First-principles data

## interstitial C near the polar-face SiO2/4H-SiC interfaces, model 3, 1.9 Å into the 4H-SiC from interface 1, the Si face, (0001), of 4H-SiC against SiO2, bonded to 1 C + 2 Si at charge +2, bonded to 4 Si at charge -2
hybrid DFT (HSE06) results
remark: one site in one model; the defect moves or rebonds away from this site; its depth differs with its charge; this method missed its lab check
isotropic C-13 hyperfine coupling of the atom with the most spin at charge state -1: 58.9 MHz